r2SCAN+rVV10 and r2SCAN gives SrGe3Se4 (space group Pm) (remark: signs depend on the cell's orientation) a piezoelectric strain coefficient (d31) of 16.7 pC/N, a piezoelectric strain coefficient (d32) of -7.3 pC/N, a piezoelectric strain coefficient (d33) of -13.7 pC/N and a piezoelectric strain coefficient (d35) of -4.2 pC/N.
HSE06 + spin-orbit coupling predicts that Cu$_{2}$MoSe$_{4}$ (space group No. 121) has a undoped Seebeck coefficient (a, 900 K) of 394 μV/K and a undoped Seebeck coefficient (c, 900 K) of 247 μV/K.
r2SCAN+rVV10 gives SiTe$_{3}$Y (space group No. 162) (T = 600 K) a median free path (heat carriers) of 25 nm, a median speed (heat carriers) of 1.7 km/s and a median lifetime (heat carriers) of 12 ps.
HSE06 + spin-orbit coupling predicts that S$_{4}$Se$_{2}$W$_{3}$ (space group No. 156) has a undoped Seebeck coefficient (600 K) of -266 μV/K and a undoped Seebeck coefficient (900 K) of -214 μV/K.
r2SCAN meta-GGA predicts that CrIn$_{2}$S$_{4}$ (space group No. 74) has a rms displacement along one axis at 298 K (In) of 0.103 Å, a rms displacement along one axis at 298 K (Cr) of 0.102 Å and a rms displacement along one axis at 298 K (S) of 0.100 Å.
r2SCAN+rVV10 predicts that CoTe2 (space group P-3m1) has a nearest neighbours (Co–Te) of 2.53 Å.
r2SCAN meta-GGA gives BiCaO$_{6}$Sb (space group No. 163) a rms displacement along one axis at 0 K (Ca) of 0.049 Å, a rms displacement along one axis at 0 K (Bi) of 0.028 Å, a rms displacement along one axis at 0 K (Sb) of 0.031 Å and a rms displacement along one axis at 0 K (O) of 0.056 Å.
PBEsol+U predicts that Fe2P2O7 (space group P-1) has an electronic permittivity of 3.35, an ionic permittivity of 7.57, a refractive index of 1.83, a birefringence of 0.044, a reflectance below the gap of 0.086 and an electronic polarisability of 12.9 Å³ per formula unit.
HSE06 + spin-orbit coupling gives holes in Ba2HfO4 (space group I4/mmm) a Seebeck coefficient at 900 K (doping 1e+18 per cm³) of 820 μV/K, a Seebeck coefficient at 900 K (doping 1e+19 per cm³) of 622 μV/K, a Seebeck coefficient at 900 K (doping 1e+20 per cm³) of 424 μV/K and a Seebeck coefficient at 900 K (doping 1e+21 per cm³) of 230 μV/K.
r2SCAN + spin-orbit coupling predicts that p-type carriers in HfMg$_{2}$N$_{4}$Zr (space group No. 10) has a Seebeck coefficient at 600 K (doping 1e+18 per cm³) of 709 μV/K, a Seebeck coefficient at 600 K (doping 1e+19 per cm³) of 511 μV/K, a Seebeck coefficient at 600 K (doping 1e+20 per cm³) of 316 μV/K and a Seebeck coefficient at 600 K (doping 1e+21 per cm³) of 139 μV/K.
r2SCAN+rVV10 predicts that ordered Mg$_{0.5}$Zn$_{0.5}$Te (space group No. 33) has a rms displacement at 298 K (Mg, a) of 0.136 Å, a rms displacement at 298 K (Mg, b) of 0.133 Å, a rms displacement at 298 K (Mg, c) of 0.136 Å, a rms displacement at 298 K (Zn, a) of 0.131 Å, a rms displacement at 298 K (Zn, b) of 0.133 Å and a rms displacement at 298 K (Zn, c) of 0.133 Å.
HSE06 + spin-orbit coupling gives holes in h-MgO (space group P63/mmc) a Seebeck coefficient at 600 K (doping 1e+18 per cm³) of 616 μV/K, a Seebeck coefficient at 600 K (doping 1e+19 per cm³) of 419 μV/K, a Seebeck coefficient at 600 K (doping 1e+20 per cm³) of 230 μV/K and a Seebeck coefficient at 600 K (doping 1e+21 per cm³) of 109 μV/K.
r2SCAN meta-GGA gives C$_{2}$TaTi (space group No. 123) a mean phonon frequency (Ti) of 276 cm-1, a mean phonon frequency (Ta) of 153 cm-1 and a mean phonon frequency (C) of 601 cm-1.
r2SCAN meta-GGA predicts that Ag$_{2}$CdS$_{4}$Si (space group No. 31) has a Frohlich mass (hole) of 1.1 m_e and a Frohlich mass (electron) of 0.22 m_e.
HSE06 + spin-orbit coupling gives p-type carriers in NbO$_{2}$ (space group No. 14) a Seebeck coefficient at 600 K (doping 1e+18 per cm³) of 741 μV/K, a Seebeck coefficient at 600 K (doping 1e+19 per cm³) of 543 μV/K, a Seebeck coefficient at 600 K (doping 1e+20 per cm³) of 347 μV/K and a Seebeck coefficient at 600 K (doping 1e+21 per cm³) of 169 μV/K.
r2SCAN meta-GGA predicts that Ag$_{3}$LiO$_{6}$Ru$_{2}$ (space group No. 12) has a mean phonon frequency (Li) of 337 cm-1, a mean phonon frequency (Ag) of 121 cm-1, a mean phonon frequency (Ru) of 232 cm-1 and a mean phonon frequency (O) of 448 cm-1.